First-principles data

Compound  Space group  Method  Average volume per atom [Å3/atom]
Y2Mn17C3  R3  DFT (r2SCAN)  13.9
Sc6IrAs2  P-62m  DFT (r2SCAN)  20.3